compound  space group  system  method  result
Ta15Sc2Nb13C15  Cm  dopants on mutually distant sites  DFT-r2SCAN  DOS near E_F (about ±0.4 eV) 0.409 states/eV per atom
Mg2PdAl  P63/mmc  (0001) surface, 17.2 Å film  DFT-PBEsol  DOS near E_F (about ±0.2 eV) 0.317 states/eV per atom
ordered W0.5Mo0.5Te2  Cmm2  sheet, 1L  MS1  hole effective mass (harmonic mean over directions) 0.478 m_0
Sr2Mg6Zn3  P-62m  (10-10) face, 14.7-Å-thick slab  DFT-PBEsol  γ_surf 0.70 J/m^2
TaTiPtAl3  P63mc  -  revTPSS  formation energy from the elements -0.63 eV/atom
KCdN3O6  R3  neutral O interstitial, 33-atom cell  r2SCAN+D3(BJ)  theoretical maximum gap around the Fermi energy 2.408 eV; theoretical energy gap between occupied and unoccupied states 2.408 eV
ZrSnPtS6  Cm  sheet, 2 layers  HSE03  ionization potential 6.90 eV
VO2  I4/m  (101) face, 8.1-Å-thick slab  DFT-HSE06  maximum site-projected spin moment 1.592 μ_B